formula  symmetry  system  theory  remark  result
TiO2 in the brookite structure with substitution of 4 Sn for Ti per 8 f.u.  -  quasi-random site occupation (one cell), zero-stress geometry  GGA-PBEsol  the same calculation in r2SCAN+rVV10 missed its lab check; these methods wrongly put other TiO2 phases below rutile; the brookite cell's phonons weren't tested  relative energy (rutile = 0) 53.0 meV per formula unit
amorphous In-Ga-Zn oxide (In:Ga:Zn = 4:1:1)  -  O atom (bonded to 2 Ga and 1 Zn; 2.28 Å from the defect) at an O vacancy (charge +2; the missing O was bonded to 3 In and 1 Ga; nearest metals In at 2.2 Å, Ga at 2.2 Å, In at 2.4 Å, In at 2.7 Å and Zn at 3.0 Å)  LAK on r2SCAN geometries  such values missed their lab check; a learned potential made the glass; includes a lasting rearrangement of the glass  ¹⁷O quadrupolar coupling constant C_Q 4.37 MHz
bare GaN(10-10)  -  C atom (bonded to 2 C and N) of intact adsorbed aniline, coverage 1.01 per nm²  r2SCAN ΔSCF on r2SCAN+rVV10 geometries  not checked against measurements  initial-state part of the C 1s shift (relative to C bonded to N and 2 C in gaseous aniline) 1.72 eV
diamond-cubic Ge  -  Ir(Ge) defect, at the measured lattice, charge +1, atom: Ge with 1 Ir at 2.38 Å and 3 Ge at 2.48 Å, 2.4 Å from the defect  r2SCAN ΔSCF  such values missed their lab check; one k-point can split like atoms by about 0.3 eV; less sure, as charge may have moved towards the hole  Ge 2p binding energy shift with respect to the pristine bulk 0.11 eV; final-state contribution to the Ge 2p core-level shift relative to the perfect crystal -0.02 eV
gaseous Pd(PF3)3  -  name: tris(trifluorophosphine)palladium  r2SCAN-D4//ωB97X-D3(BJ)  not checked against measurements  vertical ionization potential 9.38 eV; adiabatic ionization energy (AIE) 8.29 eV; vertical EA 1.13 eV; adiabatic electron affinity 1.60 eV; vertical electron detachment energy of the anion 1.92 eV
low-density a-InGaZnO4 (ρ = 4.75 g/cm³)  -  In atom (bonded to 5 O; 3.91 Å from the defect) at interstitial H (charge -1; as H on metal; nearest metals Zn at 1.6 Å, Zn at 1.7 Å, Ga at 3.7 Å, In at 3.8 Å and Zn at 3.9 Å)  HSE06 on r2SCAN geometries  such values missed their lab check, which had only other elements; a learned potential made the glass; usually not the lowest form at this charge; includes a lasting rearrangement of the glass  quadrupole coupling constant C_Q of ¹¹⁵In 59 MHz
GaAs  F-43m  Sb_As at the (111) intrinsic stacking fault, 0 charge state, referenced to the corresponding site in the bulk  PBEsol on rescaled r2SCAN geometries (VASP)  not checked against measurements  E_site (hexagonal stacking, 0.4 Å from the fault midplane toward the anion face) -0.025 eV; segregation energy in a hexagonally stacked layer 2.9 Å from the fault centre towards the cation face -0.016 eV
clean (110) surface of tungsten  -  C atom (in C2H5Al; bonded to 3 H and C) of reacted AlEt3 (split into C2H5Al (on W) and 2 × C2H5 (on W)), 0.88 nm⁻² coverage  r2SCAN ΔSCF on r2SCAN+rVV10 geometries  not checked against measurements; other products may be lower; the hole is probably overscreened in this small cell; a charge-transfer final state, so the main line may lie higher  core-level C 1s binding-energy shift (relative to C bonded to 3 H and C in gaseous AlEt3, after adding the adsorbate-free surface's work function) -0.37 eV; final-state (screening) part of the C 1s shift (relative to C bonded to 3 H and C in gaseous AlEt3, after adding the adsorbate-free surface's work function) -1.62 eV